First-principles data

Ga on In's site beside a vacancy of Se in free-standing monolayer InSe by r²SCAN+rVV10 (remark: not checked against measurements) -> formation energy when neutral (from solid Ga, solid In and solid Se) 2.69 eV
β-Si3N4(0001) with surface densities of 6.0 nm⁻² for NH2 and 6.0 nm⁻² for NH, band of the antisymmetric N-H stretch of weakly hydrogen-bonded NH2 bonded to Si (5 modes per cell) at the reacting site before the step Ru(dmbd)(CO)3 → Ru(dmbd)(CO)2* + CO (dmbd = 2,3-dimethylbutadiene), simulation cell of 1.5 nm² by r²SCAN+rVV10 (remark: such values missed their lab check in r2SCAN+rVV10) -> harmonic wavenumber (intensity-weighted mean) 3600 cm-1, harmonic wavenumber with D in place of H 2654 cm-1
Nb in place of one Ta atom 4.6 Å below the Ta(110) surface by rev-vdW-DF2 -> height of Nb above the clean surface's top atoms -4.58 Å, displacement of Nb from the lattice site 0.01 Å, distance from Nb to the nearest Ta 2.85 Å, Bader charge of Nb 0.08 e, largest displacement of a host atom 0.02 Å
gaseous TaCl4(OEt), name: tetrachloro(ethoxo)tantalum by binary-encounter-Bethe (BEB) theory on G0W0 levels//ωB97X-D3(BJ) (remark: not checked against measurements) -> total electron-impact ionization cross section at 100 eV 24.4 Å², total electron-impact ionization cross section at 200 eV 19.2 Å², total electron-impact ionization cross section at 500 eV 11.2 Å², total electron-impact ionization cross section at 1000 eV 6.73 Å²
4H-SiC, B at the C position adjacent to Be at the Si position, 4H polytype, charge 0, spin 1/2, on the hexagonal site of Si and the quasi-cubic site of C, about Cs symmetry, nucleus: C with 4 Si at 1.87 to 1.90 Å, 3.12 Å from the atom with the most spin, mean of 2 alike by PBEsol on HSE06 geometries (remark: this charge is never the stable one; probably depends on the cell's size) -> isotropic ¹³C hyperfine coupling a 2.13 MHz, axial ¹³C hyperfine coupling b (A∥ = a + 2b) 3.71 MHz, net spin on the atom (in its Voronoi cell) 0.033 electrons
(CH3)3CN ligand loss, Mo((CH3)3CN)2(N(CH3)2)2* → Mo((CH3)3CN)(N(CH3)2)2* + (CH3)3CN*, on the (321) surface of molybdenum carrying 5.4 preadsorbed CH3 per nm², A = 1.67 nm² by harmonic transition-state theory on optB88-vdW//rev-vdW-DF2 (remark: the same calculation in rev-vdW-DF2 missed its lab check on clean surfaces' barriers; the layer rearranges into a higher form than its reference, and a lower one may exist; an adsorbed state may be short-lived; the barrier may be far too high, as the path may not begin at the reactant's lowest pose; the search may have missed a lower arrangement of the layer; no saddle was found on the path; may be too fast, as any rise to the separated fragments isn't counted) -> log10 of the forward rate constant in s⁻¹ (200 °C) 4.7, log10 of the forward rate constant in s⁻¹ (300 °C) 6.0, log10 of the forward rate constant in s⁻¹ (400 °C) 7.0
aluminum nitride AlN, Ge at the Al position adjacent to S at the N position, q = -1, S = 1/2, approximate Cs symmetry by DD-PBE0 on HSE06 geometries -> net spin on all the Al atoms 0.23 electrons, net spin on all the Ge atoms 0.41 electrons, net spin on all the N atoms 0.23 electrons, net spin on all the S atoms 0.13 electrons
orthorhombic (Pca2_1) ZrO2(001) ferroelectric capacitor with Mo(110) electrodes at zero bias, 8 cation planes thick, bcc Mo strained to fit the film, abrupt single-domain model, polarization counted from cubic fluorite, with 1 O added for each outermost cation at its top interface, polarized toward the top interface by RPBE on r²SCAN+rVV10 geometries (remark: not checked against measurements) -> out-of-plane electric field in the film (negative if it opposes the polarization) 0.2 MV/cm
amorphous oxide with a metal composition of In:Ga:Zn = 3:1:2, In atom (with a share of the trapped electrons; neighbours O at 2.11, 2.20, 2.21 and 2.27 Å; nearest metal In at 3.02 Å; 3.26 Å from the defect) at interstitial H (charge -1; as a hydroxyl; nearest metals Zn at 2.4 Å, Zn at 2.5 Å, Ga at 2.9 Å, Ga at 3.2 Å and In at 3.3 Å) by HSE06 ΔSCF on r²SCAN geometries (remark: not checked against measurements; a learned potential made the glass; it may ionize in a larger cell; metals trap two of the electrons, and in HSE06 such forms are almost never as stable as charge +1; includes a lasting rearrangement of the glass; without the cell's charged background, about 0.2 eV higher per unit of positive charge) -> core-level In 3d binding-energy shift (relative to its element's mean in the defect-free film) -0.50 eV
C substituting for Si at the Σ5 (210)[001] symmetric tilt grain boundary in diamond-cubic Si, most stable site, charge 0, one solute atom per 0.99 nm² by r2SCAN -> shortest C-Si distance from the solute 1.97 Å, Bader charge of the C solute -2.54 e, Voronoi volume of the C solute 13.0 Å³
reaction Hf(NH2)CpCl2* → Hf(NH2)CpCl* + Cl* on Hf/N-terminated HfN(100) by r²SCAN+rVV10//rev-vdW-DF2 (remark: the same calculation in rev-vdW-DF2 missed its lab check) -> activation barrier from the adsorbed reactant 0.32 eV
bare Ir(111), ordered monolayer of the carboxylic acid C12H25NO2 (R-COOH → RCOO* + ½ H2, R = 11-aminoundecyl), 3.93 molecules per nm², 1 per cell by BEEF-vdW on rev-vdW-DF2 geometries (remark: this kind of calculation missed its lab check; such changes were mostly too negative) -> change in work function on coating -2.66 eV